Formula & Space group & Case & Functional & Result \\
\hline
NiAs-type AlP & - & (11$\bar{2}$0) face, 7.2 Å film & LDA & electronic DOS in a window of about ±0.4 eV centered on the Fermi energy 0.242 states/eV per atom \\
Ni$_2$BaGe & R$\bar{3}$m & - & r2SCAN & electronic DOS in a window of about ±0.4 eV centered on the Fermi energy 0.650 states/eV per atom \\
FeSi-type AlPd & - & W replacing Pd, 1 in 16 & HISS & electronic DOS in a window of about ±0.4 eV centered on the Fermi energy 0.249 states/eV per atom \\
Hf2Nb2In & I4/mmm & Al substituting for In, 1 in 5 & r2SCAN & electronic DOS in a window of about ±0.4 eV centered on the Fermi energy 0.847 states/eV per atom \\
Zn$_3$Ir$_4$Si & I4/mmm & neutral O interstitial, 32-atom cell & LDA & electronic DOS in a window of about ±0.4 eV centered on the Fermi energy 0.347 states/eV per atom \\
ZnCo$_3$Y$_2$Ge$_4$ & C222 & - & AM05 & electronic DOS in a window of about ±0.4 eV centered on the Fermi energy 0.750 states/eV per atom; degree of spin polarisation around E$_F$ -14.19 %; largest atomic spin magnetic moment 0.654 μB \\
TiTbSi & P4/nmm & neutral Si-on-Ti antisite defect, 24-atom cell & PBEsol & electronic DOS in a window of about ±0.4 eV centered on the Fermi energy 2.870 states/eV per atom; degree of spin polarisation around E$_F$ -66.82 %; total spin moment per cell 49.41 μB; largest atomic spin magnetic moment 6.051 μB \\
Hf5Se9Te & P3m1 & Sb substituting for Se (site 1 of 9), 1 in 27 & r2SCAN+D3(BJ) & electronic DOS in a window of about ±0.4 eV centered on the Fermi energy 0.174 states/eV per atom \\